Simulation summary

Formula	Symmetry	experiment	Method	Result
Sc6Pt5In	No. 65	-	r²SCAN	elastic modulus c11 201 GPa; elastic modulus c12 95.8 GPa; elastic modulus c13 111 GPa; elastic modulus c22 183 GPa; elastic modulus c23 104 GPa; elastic modulus c33 168 GPa
YNb6Sn6	No. 71	-	r²SCAN	Nb–Nb nearest-neighbor distance 2.89 Å; nearest-neighbour bond length d(Nb–Sn) 2.91 Å; nearest-neighbour bond length d(Y–Sn) 3.14 Å
La2Sc2Si2N	No. 139	-	r²SCAN	Sc NQCC (absolute value) 41.9 MHz; frequency of the uppermost Sc NQR line 8.96 MHz; Vzz at the Si nucleus -0.07 ×10²¹ V/m²; EFG asymmetry parameter η at the Si site 0.00; Vzz at the N nucleus 1.79 ×10²¹ V/m²; EFG asymmetry parameter η at the N site 0.00
ordered BeSiAs1.5P0.5	No. 5	-	r²SCAN	elastic modulus c44 80.8 GPa; elastic modulus c55 61.5 GPa; elastic modulus c66 81.2 GPa; elastic modulus c15 -14.9 GPa; elastic modulus c25 0.8 GPa; elastic modulus c35 15.1 GPa
C8H6O4	No. 2	-	r²SCAN+rVV10	electron mass 2° off the [01−1] direction 1.5 mₑ; electron mass 11° off the [011] direction 10 mₑ; electron effective mass at 8° from the normal to the bc plane 32 mₑ
LaNiPdSb2	No. 129	-	r²SCAN	450 nm reflectance 44 %; 550 nm reflectance 47 %; 633 nm reflectance 50 %; 650 nm reflectance 50 %
ordered Mg3In0.75Al0.25	No. 123	-	r²SCAN	In 5s partial density of states at the Fermi level per eV per In atom 0.058; In 5p partial density of states at the Fermi level per eV per In atom 0.63; Al 3p partial density of states at the Fermi level per eV per Al atom 0.65
Sc2AgAu4Al	R-3m	-	r²SCAN	Vzz at the Al nucleus -0.58 ×10²¹ V/m²; EFG asymmetry parameter η at the Al site 0.00; Al NQCC (absolute value) 2.07 MHz; frequency of the uppermost Al NQR line 0.620 MHz
C13H13AgN2O2S	No. 2	-	r²SCAN+rVV10	nearest-neighbour bond length d(C–H) 1.08 Å; nearest-neighbour bond length d(C–N) 1.34 Å; C–C nearest-neighbor distance 1.38 Å; nearest-neighbour bond length d(O–S) 1.45 Å; nearest-neighbour bond length d(Ag–N) 2.12 Å
olivine cobalt(II) orthosilicate	-	-	r²SCAN+U	mean Bader charge on cobalt atoms 1.43 e; mean Bader charge on silicon atoms 3.30 e; mean Bader charge on oxygen atoms -1.54 e
NiZnAl4	I41/amd	-	r²SCAN	calculated VBM–CBM gap 0.00 eV
VMnRh4Ga2	No. 123	-	r²SCAN	average volume of vanadium atoms by Bader partitioning 9.2 Å3; average volume of manganese atoms by Bader partitioning 10.1 Å3; average volume of rhodium atoms by Bader partitioning 16.8 Å3; average volume of gallium atoms by Bader partitioning 11.4 Å3
Sc5Si2Sb	I4/mcm	-	r²SCAN	Sc 3d PDOS per atom integrated over occupied states 1.9; centre of gravity of the occupied Sc 3d states with respect to the Fermi energy -1.59 eV; Si 3p PDOS per atom integrated over occupied states 3.3; centre of gravity of the occupied Si 3p states with respect to the Fermi energy -2.65 eV; Sb 5s PDOS per atom integrated over occupied states 1.5; centre of gravity of the occupied Sb 5s states with respect to the Fermi energy -10.18 eV
K6InS4	P63mc	-	r²SCAN+rVV10	Vzz at the In nucleus 1.54 ×10²¹ V/m²; EFG asymmetry parameter η at the In site 0.00; In NQCC (absolute value) 28.8 MHz; frequency of the uppermost In NQR line 4.79 MHz
FeCl2	C2/m	FeCl2 (R-3m): bulk modulus 35.3 GPa	r²SCAN+U+rVV10	bulk modulus B0 26 GPa
AgSc2Se4	No. 227	-	r²SCAN+rVV10	nearest-neighbour bond length d(Ag–Se) 2.57 Å; nearest-neighbour bond length d(Sc–Se) 2.69 Å
Sc6FeAl2	P-62m	-	r²SCAN	shear elastic modulus 37.4 GPa; E-modulus 95.1 GPa; Poisson ratio (ν) 0.27; calculated density 3.30 g/cm³; K 68.9 GPa; universal elastic anisotropy (AU) 0.49
CuZn2Ga8	No. 123	-	r²SCAN	450 nm reflectance 89 %; 550 nm reflectance 88 %; 633 nm reflectance 87 %; 650 nm reflectance 87 %
ilmenite-type MnVO3	No. 2	-	r²SCAN+U	elastic modulus c11 316 GPa; elastic modulus c12 150 GPa; elastic modulus c13 109 GPa; elastic modulus c22 256 GPa; elastic modulus c23 102 GPa; elastic modulus c33 236 GPa
MgPd8Ga2	C2/m	-	r²SCAN	Vzz at the Mg nucleus -0.72 ×10²¹ V/m²; EFG asymmetry parameter η at the Mg site 0.27; Mg NQCC (absolute value) 3.44 MHz; frequency of the uppermost Mg NQR line 1.02 MHz; Vzz at the Ga nucleus -3.55 ×10²¹ V/m²; EFG asymmetry parameter η at the Ga site 0.67
magnesium ditelluride	No. 58	-	r²SCAN+rVV10	formation enthalpy -0.67 eV/atom
PbFCl-type lanthanum fluoride sulfide	-	density 5.581 g/cm³ (tetragonal PbFCl type, X-ray density)	r²SCAN	shear elastic modulus 47.0 GPa; E-modulus 122 GPa; Poisson ratio (ν) 0.29; calculated density 5.51 g/cm³; K 98.6 GPa; universal elastic anisotropy (AU) 0.11
C10H14N8O4S2	No. 14	-	r²SCAN+rVV10	conduction-band effective mass 4.50 mₑ
Ag2Au3Al	Cmmm	-	r²SCAN	interband contribution to ε2 at 0.5 eV 81; interband contribution to ε2 at 0.75 eV 51; interband contribution to ε2 at 1 eV 32; interband contribution to ε2 at 1.25 eV 18; interband contribution to ε2 at 1.5 eV 11; interband contribution to ε2 at 2 eV 7.8